DFT results

orthorhombic ordered Mg$_{0.25}$Zn$_{0.75}$Se in #38 by DFT (LDA) -> hole mass (harmonic mean over directions) 0.364 m_e, energy of mixing from MgSe and ZnSe in the P42/mnm structure 17.58 meV/atom
Na2Ag2TiS4 in C222 by DFT-PBEsol -> hole mass (harmonic mean over directions) 0.723 m_e
tetragonal Ag$_{2}$SI$_{4}$ in #87 by WC (remark: doubtful) -> hole mass (harmonic mean over directions) 1.039 m_e
Ag3AlGa2Se6 in C2 by rSCAN -> hole mass (harmonic mean over directions) 0.242 m_e